Computed values

amorphous mixed oxide of indium, gallium and zinc in the atomic proportions 1:4:1, O atom (bonded to 3 Ga and 1 Zn at 1.84 to 2.29 Å), quenched, defect-free, sample ID 2; r2SCAN with semicore states (remark: such values missed their lab check; a learned potential made the glass; the sign means little, as η is near 1); ¹⁷O quadrupolar coupling constant C_Q 2.84 MHz
MgO with a hydroxylated (111) face carrying bridging OH at an areal density of 13.1 nm⁻², Mg atom (bonded to 3 O of the surface) of the adsorbed product of the step O-H* + O-Mg(C5H5)* → (O)2Mg* + CpH (earlier: MgCp2 binds at O-H and loses Cp as CpH), surface coverage 1.09 nm⁻²; HSE06 ΔSCF on r2SCAN+rVV10 geometries (remark: not checked against measurements; the product may have lower forms); core-level Mg 2p3/2 binding-energy shift (relative to Mg bonded to 10 C in gaseous MgCp2) -3.29 eV
[1-210](10-18) symmetric tilt GB (tilt axis, then GB plane) in hcp Ru; LAK + Landauer transport (remark: the same calculation in r2SCAN missed its lab check); specific resistance 0.691 fΩ m²; R̄ 54.4 %; G/A (Landauer) 0.7874 ×10¹⁵ S/m²
gaseous Fe(C5Me5)2; PBE0-D3(BJ); dipole moment of the molecule, μ 0.00 D; energy of the highest occupied molecular orbital -5.28 eV; calculated ΔE_HOMO-LUMO 5.02 eV; zero-point vibrational correction 1175.3 kJ/mol; absolute entropy at 298 K (standard state) 655 J/(mol K); strongest IR band position (harmonic) 3038 cm^-1
α-cristobalite SiO₂(101) surface with a coverage of 4.9 F/nm², etch step (*O)2SiF2 + CH3F(g) → (*O)SiF3 + *OCH3 (CH3F breaking the Si-O back bond; once the site has reacted with 1 HF), computational cell spanning 1.63 nm² in the surface plane; r2SCAN+rVV10; Si-F distance at the transition state (a bond that the reaction forms) 1.72 Å; O-C distance at the transition state (a bond that the reaction forms) 2.18 Å; scissile F–C bond length in the transition structure 2.10 Å; scissile Si–O bond length in the transition structure 1.71 Å; TS imag. freq. (lower limit) 468 cm^-1
gas-phase dissociative electron attachment e⁻ + Zr(NMe2)2(OH)2 → Zr(NMe2)2(OH) + OH⁻; PBE0-D3(BJ)//ωB97X-D3(BJ) (remark: not checked against measurements); thermodynamic threshold energy at 0 K 3.66 eV
polar orthorhombic HfO₂ [#29], interstitial gold atom (Auᵢ), at the global minimum of its migration energy profile; r2SCAN (remark: a rival form or path lies close; not checked against measurements); lowest principal elastic dipole moment at charge +3 and EF = Ev (positive sign: defect expands the lattice) 23.9 eV; intermediate principal value of the elastic dipole tensor (positive = expansive) for charge state +3, Fermi level at the VBM 27.0 eV; maximum principal elastic dipole, charge +3, EF − E_VBM = 0 (positive for expansion) 48.7 eV
gaseous InF3(NCMe), name: (acetonitrile)trifluoroindium; B2GP-PLYP-D3(BJ)//ωB97X-D3(BJ) (remark: not checked against measurements); adiabatic ionisation energy 11.52 eV; vertical electron affinity 0.12 eV; EA_ad (anion is a loosely bound fragment complex) 1.93 eV; vertical electron detachment energy of the weakly bound anionic fragment complex 4.26 eV
the intermediate in the aqueous cleavage of the Ge-Si bond of GeH2(SiH3)-SiH3 (a cluster model of SiGe) by NH3, 3 further explicit waters, etchant at 1 mol/L, direct path with no adduct; at this point: with the bond broken and a new group on the center; ωB97M-V/SMD//B3LYP-D4; partial charge on the central Ge from IAO population analysis 0.57 e; IAO atomic charge on the departing Si atom -0.29 e; bond order (Wiberg) of the new Ge–N linkage 0.68
an O vacancy near the interface of amorphous HfO2 on amorphous SiO2, 0.3 Å into the amorphous HfO2 from interface 1, at a site bonded to 1 Hf + 1 Si; HISS (remark: one site in one model; a lower structure may be missing; the same calculation in HSE06 missed its lab check); disproportionation energy U_eff for 2 D^q → D^(q+1) + D^(q−1), q = +1 -1.61 eV
the transition state of the gas-phase ligand exchange MoO2F2 + SiH2Cl2 → MoH(O)2F + SiHCl2F, singlet path; ωB97X-D3(BJ); magnitude of ν_imag 87 cm^-1; length of the additional Mo-Si bond between the two reactants 2.84 Å; Mayer bond index of the additional Mo–Si bond joining the two reactants 0.24; length of the additional Mo-Cl bond between the two reactants 3.13 Å; Mayer bond index of the additional Mo–Cl bond joining the two reactants 0.15; Hirshfeld fragment charge (first reactant) -0.04 e
adsorbed SiCl₃I on the Si-terminated (011) facet of PtSi (axes chosen so that b < a < c); optB88-vdW//rev-vdW-DF2 (remark: the same calculation in rev-vdW-DF2 missed its lab check); adsorption energy (negative values indicate binding) -0.61 eV; formation energy ΔEf with respect to gaseous HCl, SiH₄, HI and H₂ -3.70 eV
clean GaN(10-10), strained by +3.0% in its plane, neutral C atom on N's site, 1.40 nm² cell; rev-vdW-DF2//r2SCAN+rVV10 (remark: r2SCAN+rVV10 missed its lab check); ΔE_seg from layer 6 to the surface layer, negative when the atom prefers the surface layer -0.56 eV; 6th-to-2nd-layer segregation energy, negative when segregation is favoured -0.47 eV; E_seg(6→3), negative = favourable -0.37 eV; layer-6-to-layer-4 segregation energy, negative values favour segregation -0.16 eV
an N vacancy near the interface of Si3N4 on the polar faces of GaN, 3.3 Å into the GaN from interface 2, the N face, (000-1), of GaN against Si3N4, at a site bonded to 4 Ga; HSE06 (remark: one site in one model); total spin magnetization in charge state +2 1 μ_B; nearest Ga–Ga spacing across the vacancy for q = +2 3.40 Å; largest atomic Hirshfeld spin population, on Ga, charge state +2 0.20 μ_B
interstitial hydrogen near the interface of a HfO₂/SiO₂ stack on Si₀.₇₅Ge₀.₂₅(001) strained to the Si lattice, 1.6 Å into the amorphous SiO2 from interface 1, the upper (001) face of Si0.75Ge0.25 against SiO2, bonded to 1 O at charge +1, bonded to 1 Si at charge -1; HSE06 (remark: one site in one model; one charge is only metastable; a lower state of another sort isn't counted; its depth differs with its charge; this method missed its lab check); (+1/0) charge transition level above the VBM of Si₀.₇₅Ge₀.₂₅ 1.20 eV; trap depth below the Si₀.₇₅Ge₀.₂₅ conduction band edge, +1/0 transition -0.29 eV; (+1/0) charge transition level above the a-SiO₂ VBM 5.31 eV; (+1/0) charge transition level below the CBM of amorphous SiO₂ 2.17 eV; (+1/0) charge transition level above the a-HfO₂ VBM 4.66 eV; (+1/0) charge transition level below the CBM of amorphous HfO₂ 0.90 eV
ZnF2(110), reaction Zn* + 2 F* + 2 CH3OH(g) → Zn vacancy + Zn(OCH3)2(g) + 2 HF(g) at a top Zn atom (originally bonded to 5 F), 1.65 nm² cell; ωB97M-V//r2SCAN+rVV10 (remark: r2SCAN+rVV10 missed its lab check on which materials etch); energy of the overall reaction per atom removed 4.67 eV